cyclo[C(C(CH)(CH3))CCHC(CH3)(O)CHCH]* + O* → cyclo[C(C(C)(CH3))CCHC(CH3)(O)CHCH]* + OH* on Ru(10-11)
functional: RPBE//rev-vdW-DF2
E_act vs. separately adsorbed reactants: 1.83 eV

reaction Mo((CH3)3CN)2* + O* → Mo(CH3C(CH2)(CH3)N)((CH3)3CN)* + OH* on Mo(110)
functional: r2SCAN+rVV10//rev-vdW-DF2
remark: the same calculation in rev-vdW-DF2 missed its lab check; a ligand is bound by another atom than usual
E_act vs. separately adsorbed reactants: 1.40 eV

Co(CH2CHCH2)* + O* → Co* + CH2CHCH2O* on Co(0001)
functional: RPBE//rev-vdW-DF2
remark: the saddle is only one stage's, and another may be higher; DFT didn't follow the whole path
E_act vs. separately adsorbed reactants: 1.68 eV

surface reaction Al(CH3CH(CH2)CH3)3Cl(ads) + ScCl2(ads) → Al(CH3CH(CH2)CH3)2Cl(ads) + Sc(CH3CH(CH2)CH3)Cl2(ads) on Al3Sc(111) with Al/Sc termination
functional: RPBE//rev-vdW-DF2
remark: the saddle is only one stage's, and another may be higher; DFT didn't follow the whole path
E_act vs. separately adsorbed reactants: 0.40 eV

the reaction Ta(CH3)2(NH2)Cl2* + H* → Ta(CH3)(NH2)Cl2* + CH4* on N-terminated ε-TaN(10-11)
functional: optB88-vdW//rev-vdW-DF2
remark: the same calculation in rev-vdW-DF2 missed its lab check
E_act vs. separately adsorbed reactants: 1.44 eV

the reaction C2H5* + O* → CH3CH* + OH* on Ir(211)
functional: optB88-vdW//rev-vdW-DF2
remark: the same calculation in rev-vdW-DF2 missed its lab check
E_act vs. separately adsorbed reactants: 1.51 eV

the reaction CH3CH(CH3)NCHCNC(CH2)CH2* + O* → CH3CH(CH2)NCHCNC(CH2)CH2* + OH* on Ni(111)
functional: optB88-vdW//rev-vdW-DF2
remark: the same calculation in rev-vdW-DF2 missed its lab check
E_act vs. separately adsorbed reactants: 1.55 eV

elementary step *Ir(CH2CHCH2)2 + *H → *Ir(CH2CHCH2) + *CH3CHCH2 on the Si-terminated (011) surface of IrSi (b < a < c setting)
functional: optB88-vdW//rev-vdW-DF2
remark: the same calculation in rev-vdW-DF2 missed its lab check; the saddle is only one stage's, and another may be higher; DFT didn't follow the whole path
E_act vs. separately adsorbed reactants: 1.06 eV

*Rh(CH2CHCHCH2) + *O → *Rh(CH2CHCHCH) + *OH on Rh(111)
functional: r2SCAN+rVV10//rev-vdW-DF2
remark: the same calculation in rev-vdW-DF2 missed its lab check; the slab's lower magnetic state isn't used
E_act vs. separately adsorbed reactants: 1.60 eV

reaction of adsorbed AlBr with adsorbed H to form adsorbed Al and adsorbed HBr on Al-terminated Al3Ta(110)
functional: optB88-vdW//rev-vdW-DF2
remark: the same calculation in rev-vdW-DF2 missed its lab check; the surface itself rearranges; only an estimate, as no saddle converged
E_act vs. separately adsorbed reactants: 1.20 eV

reaction H2* + F* → HF* + H* on Ru/Si-terminated CsCl-type RuSi(110)
functional: r2SCAN+rVV10//rev-vdW-DF2
remark: the same calculation in rev-vdW-DF2 missed its lab check
E_act vs. separately adsorbed reactants: 0.98 eV

surface reaction Ti(CH3)Cl3* + H* → TiCl3* + CH4* on the Si-terminated (111) surface of C54 TiSi2
functional: RPBE//rev-vdW-DF2
E_act vs. separately adsorbed reactants: 1.05 eV

Al(CH3CH(CH2)CH3)3 + Ti(CH3)Cl3 → Al(CH3CH(CH2)CH3)3Cl + Ti(CH3)Cl2 (all species adsorbed, γ-TiAl(110), Al termination)
functional: rev-vdW-DF2
remark: this method missed its lab check; the saddle is only one stage's, and another may be higher; DFT didn't follow the whole path
E_act vs. separately adsorbed reactants: 0.53 eV

the reaction Ti(N(CH3)2)2Cl2* + AlI3* → Ti(N(CH3)2)2Cl* + AlClI3* on Al-terminated Al3Ti(110)
functional: rev-vdW-DF2
remark: this method missed its lab check; the program warned about an electronic state; only an estimate, as no saddle converged; further bonds break past the saddle
E_act vs. separately adsorbed reactants: 1.40 eV

conversion of adsorbed NH3 and adsorbed chlorine into adsorbed NH2 and adsorbed HCl on Hf/N-terminated HfN(100)
functional: r2SCAN+rVV10//rev-vdW-DF2
remark: the same calculation in rev-vdW-DF2 missed its lab check; the program warned about an electronic state; freeing the products takes more than this barrier; a lower minimum lies just before the saddle; a reactant or product has no intact minimum
E_act vs. separately adsorbed reactants: 2.09 eV

*WOF4 + *H → *WOF3 + *HF on W(110)
functional: RPBE//rev-vdW-DF2
remark: the saddle is only one stage's, and another may be higher; a lower path, on which other bonds change too, may exist; DFT didn't follow the whole path
E_act vs. separately adsorbed reactants: 2.21 eV

step MoF6* + Si* → MoF5* + SiF* on the Si-terminated (112) facet of the tetragonal phase of MoSi2
functional: RPBE//rev-vdW-DF2
remark: the surface itself rearranges; a lower path, on which other bonds change too, may exist; only an estimate, as no saddle converged
E_act vs. separately adsorbed reactants: 3.19 eV